DFT results

We ran ωB97M-V//ωB97X-D3(BJ) on gaseous NbPhF4 (name: tetrafluoro(phenyl)niobium) and found that its C 2p component of the MO emptied upon vertical ionization is 98 % and its RMS radius of the orbital vacated by vertical ionization is 1.8 Å.